DFT results

| crystal | space group | method | atomic volume [Å^3/atom] |
|---|---|---|---|
| Y4CuTe3 | Pm-3m | r2SCAN+rVV10 | 27.9 |